Calculated properties

Calculations on an O atom (bonded to 2 In and 1 Ga; to 2 In, 1 Ga and 1 Zn without the defect; 3.62 Å from the defect) at interstitial H (charge +1; as a hydroxyl; nearest metals Ga at 2.4 Å, In at 2.6 Å, Ga at 2.8 Å, Ga at 2.9 Å and Zn at 3.0 Å) in amorphous-phase InGaZnO<sub>4</sub> with r2SCAN (remark: not checked against measurements; a learned potential made the glass; includes a lasting rearrangement of the glass; without the cell's charged background, about 0.2 eV higher per unit of positive charge; with the core hole its sign may differ) yield an O 1s XPS binding energy shift (initial-state approximation) referenced to the mean of all O sites in the defect-free film of 0.27 eV and an initial-state O 1s core-level shift (CLS) from the same atom's binding energy in the pristine structure of 0.55 eV.
Calculations on an O atom (bonded to 3 In and 1 Ga; to 3 In and 1 Zn without the defect; 2.04 Å from the defect) at an O vacancy holding one H (charge +1; as H on metal; the missing O was bonded to 2 In and 1 Ga; nearest metals Ga at 1.6 Å, In at 2.2 Å, In at 2.6 Å, In at 3.2 Å and In at 3.6 Å) in amorphous In-Ga-Zn oxide (In:Ga:Zn = 3:1:1) with r2SCAN (remark: not checked against measurements; a learned potential made the glass; without the cell's charged background, about 0.2 eV higher per unit of positive charge; with the core hole its sign may differ) yield an O 1s XPS binding energy shift (initial-state approximation) referenced to the mean of all O sites in the defect-free film of 0.03 eV and an initial-state O 1s core-level shift (CLS) from the same atom's binding energy in the pristine structure of 0.45 eV.